[PBE] tetragonal ordered MgIn2.5Ga0.5 (space group P4mm): incompressibility = 38 GPa
[r2SCAN] tetragonal PbPtBaF (space group P4/nmm): incompressibility = 44 GPa
[r2SCAN] tetragonal Tl3Sr5 (space group I4/mcm): incompressibility = 23 GPa
[PBE] orthorhombic Mo2SmSiC (space group Cmcm): incompressibility = 167 GPa
[PBE] cubic AlPrO3 (space group Pm-3m), non-spin-polarized: incompressibility = 196 GPa
[r2SCAN+rVV10] monoclinic Ta3Nd2LaO12 (space group P21): incompressibility = 166 GPa
[r2SCAN+rVV10] KNaIn2Po4 (space group P4/mcc): incompressibility = 22 GPa
[r2SCAN+rVV10] hexagonal BiAgSe2 (space group P63mc): incompressibility = 65 GPa
[r2SCAN+rVV10] tetragonal InClF2 (space group P42/mnm): incompressibility = 45 GPa
[PBE] rhombohedral Rh3Te8 (space group R-3): incompressibility = 61 GPa
[r2SCAN] trigonal Sn2AuRh (space group P-3m1): incompressibility = 119 GPa
[r2SCAN+rVV10] AsF5 (space group I4/m): incompressibility = 28 GPa
[r2SCAN] trigonal Mg2BaP2 (space group P-3m1): incompressibility = 55 GPa
[r2SCAN] hexagonal CdEuSi (space group P63mc): incompressibility = 50 GPa
[r2SCAN] orthorhombic OsW3ScB5 (space group Cmcm): incompressibility = 311 GPa
[r2SCAN] orthorhombic PdF4 (space group Pna21): incompressibility = 37 GPa
[r2SCAN] trigonal Bi3YLi6 (space group P-3m1): incompressibility = 35 GPa
[r2SCAN] TaNbNi4Ir2 (space group Amm2): incompressibility = 270 GPa
[r2SCAN] cubic NiAsS (space group P213), non-spin-polarized: incompressibility = 118 GPa
[r2SCAN] Mn2CoNi (space group Fm-3m): incompressibility = 183 GPa
[r2SCAN+rVV10] tetragonal Cu4IBr2Cl (space group P-42m): incompressibility = 53 GPa
[r2SCAN] triclinic Mg2Ni3O10H4 (space group P1), non-spin-polarized: incompressibility = 155 GPa
[PBE] Pr2BeSiB6 (space group Amm2): incompressibility = 134 GPa
[PBE] LuCo3B2 (space group P6/mmm): incompressibility = 216 GPa